Computed values

Task: estimate the r²SCAN+U result for monoclinic V5O12 (C2).
Answer: max. atomic-sphere spin moment ms 0.77 μB